Q: What does PET-OMat-S (machine-learned potential) give for BaCd5 (P6/mmm, #191)?
A: The atomic volume is 27 Å3/atom.

Task: estimate the LAK result for ScTa2Ru3 (P4/mmm, #123).
Answer: atomic volume 17 Å3/atom